DFT results

At the DFT (LDA) level, Pb3TaPO8 (R3m) (remark: doubtful) shows a hole mass (harmonic mean over directions) of 2.701 m_e.